Calculated properties

## α-Al₂O₃ [R-3c, No. 167], Zr_Al–La_Al center, charge +2, spin 1/2, about C1 symmetry, nucleus: Al with 6 O at 1.77 to 2.24 Å, 2.24 Å from the atom with the most spin
PBEsol on HSE06 geometries results
e²qQ/h of ²⁷Al: -8.10 MHz
spin density integrated over the atom's Voronoi cell: -0.002 electrons

## h-BN [P6₃/mmc, No. 194], Si_B–Al_B center, at the measured lattice, charge 0, spin 1/2, about C1 symmetry, nucleus: Al with 4 N at 1.75 to 2.07 Å, part of the defect, 2.78 Å from the atom with the most spin
DD-PBE0 on HSE06 geometries results
e²qQ/h of ²⁷Al: 18.2 MHz
spin density integrated over the atom's Voronoi cell: 0.002 electrons